Computed values

orthorhombic (Pca2_1) Hf0.5Zr0.5O2(001) ferroelectric capacitor with Ti-terminated TiN(111) electrodes at zero bias, 8 cation planes thick, ordered alloy, rock-salt TiN strained to fit the film, single domain, polarization counted from cubic fluorite, with Ge in place of all the outermost cations at its top interface, polarized away from the top interface
functional: r2SCAN+rVV10
remark: not checked against measurements; the film became distorted at an interface
bulk-averaged out-of-plane polar cation–anion offset Δz_bulk: 0.29 angstrom

MFM capacitor of P4mm-phase PbZr0.5Ti0.5O3 (001) with its O-terminated RuO2(101) top and bottom electrodes shorted, 11 cation planes thick, ending in (Zr,Ti)O2, ordered alloy, rutile RuO2 strained to fit the film, abrupt single-domain model
functional: r2SCAN+rVV10
remark: not checked against measurements
bulk-averaged out-of-plane polar cation–anion offset Δz_bulk: 0.42 angstrom

a shorted capacitor of wurtzite Zn0.67Mg0.33O (0001) between Al-ended NiAl(001) electrodes, 8 cation planes thick, ordered alloy with zigzag chains of the rarer cation, CsCl-type NiAl strained to fit the film, single domain
functional: r2SCAN+rVV10
remark: not checked against measurements
bulk-averaged out-of-plane polar cation–anion offset Δz_bulk: 0.61 angstrom